Simulation summary

## KSr2IO6 [R-3, rhombohedral]
a symmetry test for piezoelectricity results
size of the longitudinal piezoelectric coefficient d along c: 0.0 pC/N
largest coupling of a longitudinal thickness vibration: 0.0 %
largest longitudinal piezoelectric strain coefficient: 0.0 pC/N
largest longitudinal piezoelectric stress coefficient: 0.00 C/m²
largest transverse coefficient e31,f of a clamped film: 0.00 C/m²
largest longitudinal piezoelectric voltage coefficient: 0 mV m/N

## Li2MoO4 [Pmn21, orthorhombic]
r2SCAN+rVV10, for one domain at 0 K results
size of the longitudinal piezoelectric coefficient d along c: 17.6 pC/N

## Li2SO4 [I-42m, tetragonal]
PBEsol, for one domain at 0 K results
size of the longitudinal piezoelectric coefficient d along c: 0.0 pC/N

## KIO3 [P1, triclinic]
r2SCAN, for one domain at 0 K results
size of the longitudinal piezoelectric coefficient d along c: 22.3 pC/N

## LiCaScN2 [P3m1, trigonal]
r2SCAN+rVV10, for one domain at 0 K results
size of the longitudinal piezoelectric coefficient d along c: 2.1 pC/N

## InO(OH) [Pmn21]
r2SCAN, for one domain at 0 K results
size of the longitudinal piezoelectric coefficient d along c: 4.9 pC/N

## La3CuSnS7 [P63, hexagonal]
r2SCAN, for one domain at 0 K results
size of the longitudinal piezoelectric coefficient d along c: 66.0 pC/N

## Rb3TbF6 [I4/m, tetragonal]
a symmetry test for piezoelectricity results
size of the longitudinal piezoelectric coefficient d along c: 0.0 pC/N
largest coupling of a longitudinal thickness vibration: 0.0 %
largest longitudinal piezoelectric strain coefficient: 0.0 pC/N
largest longitudinal piezoelectric stress coefficient: 0.00 C/m²
largest transverse coefficient e31,f of a clamped film: 0.00 C/m²
largest longitudinal piezoelectric voltage coefficient: 0 mV m/N

## Li2HgCl4 [I-42m]
LDA, for one domain at 0 K results
size of the longitudinal piezoelectric coefficient d along c: 0.0 pC/N

## K6CdTe4 [P63mc, hexagonal]
r2SCAN, for one domain at 0 K results
size of the longitudinal piezoelectric coefficient d along c: 39.5 pC/N

## CsLiCl2 [P4/nmm]
a symmetry test for piezoelectricity results
size of the longitudinal piezoelectric coefficient d along c: 0.0 pC/N
largest coupling of a longitudinal thickness vibration: 0.0 %
largest longitudinal piezoelectric strain coefficient: 0.0 pC/N
largest longitudinal piezoelectric stress coefficient: 0.00 C/m²
largest transverse coefficient e31,f of a clamped film: 0.00 C/m²
largest longitudinal piezoelectric voltage coefficient: 0 mV m/N

## SrCaIBr3 [P21]
r2SCAN+rVV10, for one domain at 0 K results
size of the longitudinal piezoelectric coefficient d along c: 0.0 pC/N

## Na2CdSiS4 [I-4, tetragonal]
r2SCAN, for one domain at 0 K results
size of the longitudinal piezoelectric coefficient d along c: 0.0 pC/N

## YBiO2Se [I4mm]
r2SCAN, for one domain at 0 K results
size of the longitudinal piezoelectric coefficient d along c: 8.7 pC/N

## Na2BiCuCl6 [R3, rhombohedral]
r2SCAN, for one domain at 0 K results
size of the longitudinal piezoelectric coefficient d along c: 15.4 pC/N

## Sm3TaO7 [Ama2, orthorhombic]
PBEsol, for one domain at 0 K results
size of the longitudinal piezoelectric coefficient d along c: 39.0 pC/N

## Li3VS4 [I-42m, tetragonal]
r2SCAN, for one domain at 0 K results
size of the longitudinal piezoelectric coefficient d along c: 0.0 pC/N

## NaGeBr3 [R3c, rhombohedral]
r2SCAN+rVV10, for one domain at 0 K results
size of the longitudinal piezoelectric coefficient d along c: 37.5 pC/N

## Ba3Ga3NbSi2O14 [P321]
PBEsol, for one domain at 0 K results
size of the longitudinal piezoelectric coefficient d along c: 0.0 pC/N

## NaSCN [Pmn21]
r2SCAN, for one domain at 0 K results
size of the longitudinal piezoelectric coefficient d along c: 1.1 pC/N

## Na3AlF6 [R3]
PBEsol, for one domain at 0 K results
size of the longitudinal piezoelectric coefficient d along c: 24.7 pC/N

## SrAlSiH [P3m1, trigonal]
r2SCAN, for one domain at 0 K results
size of the longitudinal piezoelectric coefficient d along c: 8.9 pC/N

## Rb2SiO3 [Cmcm]
a symmetry test for piezoelectricity results
size of the longitudinal piezoelectric coefficient d along c: 0.0 pC/N
largest coupling of a longitudinal thickness vibration: 0.0 %
largest longitudinal piezoelectric strain coefficient: 0.0 pC/N
largest longitudinal piezoelectric stress coefficient: 0.00 C/m²
largest transverse coefficient e31,f of a clamped film: 0.00 C/m²
largest longitudinal piezoelectric voltage coefficient: 0 mV m/N

## Li2CdBr4 [I-42m, tetragonal]
r2SCAN+rVV10, for one domain at 0 K results
size of the longitudinal piezoelectric coefficient d along c: 0.0 pC/N